Simulation summary

At the transition-state theory on rev-vdW-DF2//r2SCAN+rVV10 level, the reaction [C6H5N]H* + InCp → [C6H5N]In* + CpH (InCp = (cyclopentadienyl)indium) at a full inhibitor layer of aniline (bound by aniline → C6H6N* + ½ H2; 2.6 per nm²) on clean (110) surface of molybdenum (1.54 nm² surface unit cell, gas-phase pressure of 10 Pa) (remark: not checked against measurements; an unconfirmed saddle; with estimated vibrations) shows a kB T² d ln k/dT for the reaction from the adsorbed state at 250 °C of 1.49 eV, a base-10 logarithm of the unimolecular rate constant from the adsorbed state in s⁻¹ at 250 °C of -2.3, a log kb (base 10, backward reaction, s⁻¹) at 250 °C of 5.6 and a log10 of the reaction probability at 250 °C of -14.7. At the transition-state theory on optB88-vdW//r2SCAN+rVV10 level, the reaction [C4H9O3P]H* + MoCl5 → [C4H9O3P]MoCl4* + HCl at a full inhibitor layer of butylphosphonic acid (bound by BuPO3H2 → PC4H10O3* + ½ H2; 4.8 per nm²) on clean (111) surface of platinum (1.67 nm² surface unit cell, gas-phase pressure of 10 Pa) (remark: not checked against measurements; from a constrained structure, not a true saddle; the products lie above the transition state; with estimated vibrations) shows a kB T² d ln k/dT for the reaction from the adsorbed state at 400 °C of 0.64 eV, a base-10 logarithm of the unimolecular rate constant from the adsorbed state in s⁻¹ at 400 °C of 8.4 and a log10 of the reaction probability at 400 °C of -4.8. At the transition-state theory on r2SCAN+rVV10 level, the reaction [C4H9S]* + NiCp2 → C5H5* + [C4H9S]Ni(C5H5) (NiCp2 = bis(cyclopentadienyl)nickel) at a full inhibitor layer of butanethiol (bound by BuSH → C4H9S* + ½ H2; 5.6 per nm²) on clean TiN(100) (1.78 nm² surface unit cell, gas-phase pressure of 10 Pa) (remark: not checked against measurements; from a constrained structure, not a true saddle; the reference layer relaxed to a lower form; with estimated vibrations) shows a kB T² d ln k/dT for the reaction from the adsorbed state at 250 °C of 5.35 eV, a base-10 logarithm of the Arrhenius A factor for reaction from the adsorbed precursor state in s⁻¹ at 250 °C of 12.9, a base-10 logarithm of the unimolecular rate constant from the adsorbed state in s⁻¹ at 250 °C of -38.6 and a log10 of the reaction probability at 250 °C of -52.6. According to transition-state theory on rev-vdW-DF2//r2SCAN+rVV10, the reaction Hf(NMe2)4 → C8H23HfN4* + H* (by C-H scission; Hf(NMe2)4 = tetrakis(dimethylamido)hafnium) at a full inhibitor layer of CF3C2H4SH (bound by CF3C2H4SH → C3H4SF3* + ½ H2; 5.7 per nm²) on clean (0001) surface of ruthenium (1.57 nm² surface unit cell, gas-phase pressure of 10 Pa) (remark: not checked against measurements; a surface atom is drawn up, over an unknown barrier; from a constrained structure, not a true saddle; with estimated vibrations) has a kB T² d ln k/dT for the reaction from the adsorbed state at 250 °C of 5.63 eV, a base-10 logarithm of the unimolecular rate constant from the adsorbed state in s⁻¹ at 250 °C of -45.6 and a log10 of the reaction probability at 250 °C of -61.5.